Simulation summary

rVV10 gives NbSn2Te2 (space group I4/mmm) (remark: without LO-TO splitting) a top zone-centre optical mode of 164 cm^-1. DFT-r2SCAN gives ZnCd3Te3S (space group Pmm2) (+2% strain applied along the [001] axis) (remark: without LO-TO splitting) a top zone-centre optical mode of 252 cm^-1. MACE-MPA-0 (machine-learned potential) gives Cu2AgSbTe4 (space group I-42m) (-1.5% biaxial strain parallel to (110)) (remark: without LO-TO splitting) a top zone-centre optical mode of 162 cm^-1. DFT-HSE06 gives GaNiRuSi (space group Pmmm) (remark: without LO-TO splitting) a top zone-centre optical mode of 336 cm^-1.